DFT results

3C-SiC (F-43m, cubic), O_C-C_Si pair, 3C polytype, charge +2, C3v symmetry, local vibrational mode: the only one, 2-fold degenerate | DFT (r2SCAN) (remark: may lie within the host's longitudinal optical band) | vibrational frequency in the harmonic approximation 1013 cm⁻¹ | harmonic frequency with ¹³C substituted for ¹²C at the defect C atom 993 cm⁻¹